Compound & Space group & Case & Theory & Result & lab value \\
\hline
CuBiOTe & #129 & - & PET-OMAD-S (machine-learned potential) & mean atomic volume 19.1 Å3/atom & - \\
NaGaH4 & Cmcm & Li substituting for Na, 1 in 6 & DFT-PBEsol & calculated widest gap in the density of states around E_F 4.410 eV; calculated ε(lowest unoccupied) − ε(highest occupied) 4.410 eV & - \\
CoFe & R-3m & - & DFT-PBE & unit-cell edge length a 2.532 angstrom; cell length c 12.26 angstrom; ρ 8.398 g/cm^3; nearest-neighbor distance averaged over all atoms 2.512 angstrom; minimum nearest-neighbour distance 2.512 angstrom & CoFe (phase not stated): density 8031 kg/m³ \\
GaAlAs2 & Pmn21 & (110) surface, 7.2 Å film & HSE06@PBE & ionization energy 4.68 eV & - \\
Al2InGa3Sb6 & Cm & - & DFT-r2SCAN & mean atomic volume 30.1 Å3/atom & - \\
tetragonal GeO2 & - & (100) surface plane, 20.1 Å thick film & DFT (LDA) & electron affinity (EA) 6.33 eV & - \\
HfFe2 & #227 & zirconium-for-hafnium substitution, with 25% zirconium & DFT-PBEsol & unit-cell edge length a 6.896 angstrom; average distance from the dopant site to its 16 nearest neighbors 2.895 angstrom; relative change in volume per atom 0.404 % & - \\
FeCoB & #69 & (110) surface plane, 3.5 Å thick film & DFT-PBEsol & E_vac − E_F 4.49 eV & - \\